{"formula": "VFeRh14", "sg": "P4/mmm", "case": "neutral Rh vacancy (site 4 of 5), 32-atom cell", "xc": "r²SCAN", "average displacement of first-nearest-neighbor atoms away from the defect site [Å]": -0.044, "max. displacement of host atoms [Å]": 0.045}
{"formula": "ordered ScHf0.5Zr2Ti0.5", "sg": "P4/mmm", "case": "neutral antisite Ti on the Sc sublattice (next to 4 Hf and 8 Zr), 32-atom cell", "xc": "r²SCAN", "average displacement of first-nearest-neighbor atoms away from the defect site [Å]": -0.059, "max. displacement of host atoms [Å]": 0.069}
{"formula": "Al3Pt12Nb", "sg": "P4/mmm", "case": "neutral Pt vacancy (site 1 of 5), 32-atom cell", "xc": "r²SCAN", "average displacement of first-nearest-neighbor atoms away from the defect site [Å]": -0.043, "max. displacement of host atoms [Å]": 0.069}
{"formula": "CuSc6Te2", "sg": "P-62m", "case": "neutral antisite Cu on the Te sublattice, 27-atom cell", "xc": "r²SCAN", "average displacement of first-nearest-neighbor atoms away from the defect site [Å]": -0.072, "max. displacement of host atoms [Å]": 0.082}
{"formula": "In5Al2N2P5", "sg": "Imm2", "case": "neutral Al vacancy (next to 4 P), 28-atom cell", "xc": "r²SCAN", "average displacement of first-nearest-neighbor atoms away from the defect site [Å]": -0.433, "max. displacement of host atoms [Å]": 1.617}
{"formula": "Pd4Sr3Sb4", "sg": "Pmmm", "case": "neutral antisite Sb on the Pd sublattice (site 2 of 3), 33-atom cell", "xc": "r²SCAN", "average displacement of first-nearest-neighbor atoms away from the defect site [Å]": 0.280, "max. displacement of host atoms [Å]": 0.299}
{"formula": "FeOsBaO6", "sg": "P312", "case": "neutral O vacancy, 27-atom cell", "xc": "r²SCAN", "average displacement of first-nearest-neighbor atoms away from the defect site [Å]": 0.231, "max. displacement of host atoms [Å]": 0.368}
{"formula": "Ga2ZnY3", "sg": "P-3m1", "case": "neutral Y vacancy (next to 5 Ga and 3 Zn), 36-atom cell", "xc": "r²SCAN", "average displacement of first-nearest-neighbor atoms away from the defect site [Å]": -0.573, "max. displacement of host atoms [Å]": 0.716}
{"formula": "Nb8RhCo2Sb4", "sg": "I-42m", "case": "neutral Co vacancy, 30-atom cell", "xc": "r²SCAN", "average displacement of first-nearest-neighbor atoms away from the defect site [Å]": -0.052, "max. displacement of host atoms [Å]": 0.121}
{"formula": "BiIn4Ag15", "sg": "P4/mmm", "case": "neutral Ag vacancy (site 2 of 6), 40-atom cell", "xc": "r²SCAN", "average displacement of first-nearest-neighbor atoms away from the defect site [Å]": -0.039, "max. displacement of host atoms [Å]": 0.105}
{"formula": "CdCa2I6", "sg": "C2/m", "case": "neutral I vacancy (next to 2 Ca and 1 Cd), 27-atom cell", "xc": "r2SCAN+D3(BJ)", "average displacement of first-nearest-neighbor atoms away from the defect site [Å]": -0.015, "max. displacement of host atoms [Å]": 0.364}
{"formula": "AlZr4C2Sb", "sg": "P-6m2", "case": "neutral antisite Al on the Sb sublattice, 32-atom cell", "xc": "r²SCAN", "average displacement of first-nearest-neighbor atoms away from the defect site [Å]": -0.001, "max. displacement of host atoms [Å]": 0.078}
{"formula": "La2CuZn4Ga3", "sg": "P-4m2", "case": "neutral Ga vacancy (5-fold site), 30-atom cell", "xc": "r²SCAN", "average displacement of first-nearest-neighbor atoms away from the defect site [Å]": -0.064, "max. displacement of host atoms [Å]": 0.267}
{"formula": "Ta3Ir5", "sg": "Cmmm", "case": "neutral Ir vacancy (site 1 of 3), 32-atom cell", "xc": "r²SCAN", "average displacement of first-nearest-neighbor atoms away from the defect site [Å]": -0.039, "max. displacement of host atoms [Å]": 0.198}
{"formula": "Mg5HfAg4", "sg": "P4/mmm", "case": "neutral Hf vacancy, 40-atom cell", "xc": "r²SCAN", "average displacement of first-nearest-neighbor atoms away from the defect site [Å]": -0.003, "max. displacement of host atoms [Å]": 0.038}
{"formula": "TaWIr6", "sg": "P4/mmm", "case": "neutral Ta-on-Ir antisite (site 1 of 2), 32-atom cell", "xc": "r²SCAN", "average displacement of first-nearest-neighbor atoms away from the defect site [Å]": 0.018, "max. displacement of host atoms [Å]": 0.063}
{"formula": "Mg3ZnGa4", "sg": "P-1", "case": "neutral Zn vacancy, 32-atom cell", "xc": "r²SCAN", "average displacement of first-nearest-neighbor atoms away from the defect site [Å]": -0.097, "max. displacement of host atoms [Å]": 0.325}
{"formula": "TiZrSi", "sg": "P31m", "case": "neutral Si vacancy (next to 6 Ti and 3 Zr), 27-atom cell", "xc": "r²SCAN", "average displacement of first-nearest-neighbor atoms away from the defect site [Å]": -0.125, "max. displacement of host atoms [Å]": 0.329}
{"formula": "Mo5W2Nb", "sg": "I4/mmm", "case": "neutral W vacancy, 32-atom cell", "xc": "r²SCAN", "average displacement of first-nearest-neighbor atoms away from the defect site [Å]": -0.012, "max. displacement of host atoms [Å]": 0.028}
{"formula": "SnAg6Au5", "sg": "Immm", "case": "neutral antisite Au on the Ag sublattice (next to 4 Ag, 6 Au and 2 Sn), 36-atom cell", "xc": "r²SCAN", "average displacement of first-nearest-neighbor atoms away from the defect site [Å]": 0.004, "max. displacement of host atoms [Å]": 0.039}
{"formula": "ordered HgS0.5Se0.5", "sg": "P3m1", "case": "neutral antisite S on the Se sublattice, 36-atom cell", "xc": "r²SCAN", "average displacement of first-nearest-neighbor atoms away from the defect site [Å]": -0.086, "max. displacement of host atoms [Å]": 0.118}
{"formula": "CaMnGe2O7", "sg": "C2", "case": "neutral Mn-on-Ge antisite, 33-atom cell", "xc": "HSE06", "average displacement of first-nearest-neighbor atoms away from the defect site [Å]": -0.007, "max. displacement of host atoms [Å]": 0.261}
{"formula": "Al12MoW2Ti", "sg": "Pmm2", "case": "neutral Al vacancy (site 1 of 8), 32-atom cell", "xc": "r²SCAN", "average displacement of first-nearest-neighbor atoms away from the defect site [Å]": -0.008, "max. displacement of host atoms [Å]": 0.131}
{"formula": "NiPtFe2", "sg": "I4/mmm", "case": "neutral Pt vacancy, 32-atom cell", "xc": "r²SCAN", "average displacement of first-nearest-neighbor atoms away from the defect site [Å]": -0.055, "max. displacement of host atoms [Å]": 0.067}
{"formula": "Ru3Mn8Nb", "sg": "P3m1", "case": "neutral Ru vacancy (next to 12 Mn, 3 Nb and 1 Ru), 36-atom cell", "xc": "r²SCAN", "average displacement of first-nearest-neighbor atoms away from the defect site [Å]": -0.007, "max. displacement of host atoms [Å]": 0.067}
{"formula": "Ni2YGeP", "sg": "I4mm", "case": "neutral antisite Y on the Ni sublattice, 25-atom cell", "xc": "r²SCAN", "average displacement of first-nearest-neighbor atoms away from the defect site [Å]": 0.267, "max. displacement of host atoms [Å]": 0.362}
{"formula": "Fe2Ba3O5Te", "sg": "P4/mmm", "case": "neutral O vacancy (site 1 of 2), 33-atom cell", "xc": "r²SCAN", "remark": "not the ground state", "average displacement of first-nearest-neighbor atoms away from the defect site [Å]": 0.151, "max. displacement of host atoms [Å]": 0.151}
{"formula": "Ir8Nb", "sg": "I4/mmm", "case": "neutral Ir vacancy (next to 10 Ir and 2 Nb), 27-atom cell", "xc": "r²SCAN", "average displacement of first-nearest-neighbor atoms away from the defect site [Å]": -0.004, "max. displacement of host atoms [Å]": 0.052}
{"formula": "Hf2WIrO8", "sg": "Cmmm", "case": "neutral Hf vacancy, 24-atom cell", "xc": "r²SCAN", "average displacement of first-nearest-neighbor atoms away from the defect site [Å]": 0.137, "max. displacement of host atoms [Å]": 0.246}
{"formula": "Zn3Cd2MgS6", "sg": "Cm", "case": "neutral Zn vacancy (site 1 of 3), 36-atom cell", "xc": "r²SCAN", "average displacement of first-nearest-neighbor atoms away from the defect site [Å]": 0.065, "max. displacement of host atoms [Å]": 0.186}
{"formula": "Zn3Sc4Si", "sg": "R-3m", "case": "neutral antisite Sc on the Zn sublattice (next to 8 Sc, 3 Si and 3 Zn), 32-atom cell", "xc": "r²SCAN", "average displacement of first-nearest-neighbor atoms away from the defect site [Å]": -0.004, "max. displacement of host atoms [Å]": 0.197}
{"formula": "FePtNi2", "sg": "P4/mmm", "case": "neutral Fe vacancy, 32-atom cell", "xc": "r²SCAN", "average displacement of first-nearest-neighbor atoms away from the defect site [Å]": -0.013, "max. displacement of host atoms [Å]": 0.037}